Simulation summary

Task: estimate the r2SCAN on HSE06 geometries result for a defect pair of yttrium at the aluminum position and the hydrogen interstitial in α-Al$_{2}$O$_{3}$ in R$\bar{3}$c (charge 0, spin 1/2, about C1 symmetry, nucleus: Al with 6 O at 1.87 to 1.97 Å and 1 H at 1.91 Å, 1.91 Å from the atom with the most spin) (remark: this charge is never the stable one; the sign means little, as η is near 1).
Answer: quadrupole coupling eQVzz/h of ²⁷Al -1.65 MHz

Task: estimate the binary-encounter-Bethe (BEB) theory on G0W0 levels//ωB97X-D3(BJ) result for gaseous AlH2(OH) (name: dihydrido(hydroxo)aluminium) (remark: not checked against measurements).
Answer: electron energy at the peak of the ionization cross section 72 eV

Task: estimate the PW6B95-D3(BJ)//ωB97X-D3(BJ) result for the product complex of the gas-phase reaction MoO2Br2 + Si(OH)3(Si(OH)3) → MoO2(Si(OH)3)Br + SiBr(OH)3 (singlet; second reactant: a molecular model of an oxygen vacancy, which is an Si-Si bond; surface modeled: silica) (remark: not checked against measurements).
Answer: enthalpy at 298 K relative to the separated reactants -74.2 kJ/mol

Q: What does HISS + one-dimensional multiphonon theory with HSE06 coupling give for Mg on Ga's site next to a vacancy of N in wurtzite GaN in P63mc (net spin 1 μB at charge +1 and 0 μB at charge 0) (remark: one charge is never the lowest (negative U); from an extrapolated curve; such values missed their lab check badly, and real capture can be far faster)?
A: The direct multiphonon capture cross-section at 300 K (hole capture at charge 0) is 2.7e-15 cm².

Task: estimate the HISS result for interstitial O near the interface of amorphous HfO2 on amorphous In2O3 (2.4 Å into the amorphous HfO2 from interface 1, bonded to 1 Hf + 2 O at charge +2, bonded to 2 Hf + 2 In at charge -2, Fermi level at the VBM of amorphous In2O3, against O2 molecules) (remark: one site in one model; its depth differs with its charge; not checked against measurements).
Answer: formation energy (charge +2) -1.71 eV

Task: estimate the HSE06-D3//r2SCAN+rVV10 result for clean InAs(110) with adsorbed O$_{3}$ (coverage 0.64 per nm², reacted: split into O2 (on As and In) and O (on As and In), 1 O-O bond opened) (remark: the same calculation in r2SCAN+rVV10 missed its lab check; other products may be lower).
Answer: reactive adsorption energy from the gas (negative if exothermic) -4.29 eV

Q: What does RPBE ΔSCF on r2SCAN+rVV10 geometries give for an O atom (bonded to 3 Cu of the surface) of the adsorbed product of the step MoO2Cl2 → MoOCl2* + O* on bare Cu(111) (coverage 1.14 per nm²) (remark: its lab check passed, but had no case like this; not fully relaxed in its magnetic state; the product may have lower forms)?
A: The core-level O 1s binding energy (from the Fermi level, calibrated to one measured line) is 528.84 eV.

Q: What does r²SCAN give for an oxygen self-interstitial in cubic In$_{2}$O$_{3}$ (charge -2, C3 symmetry)?
A: The mean distance from O to 4 In neighbours (for the defect's O, 80-site cell, one k-point) is 2.154 Å and the net spin moment is 0 μB.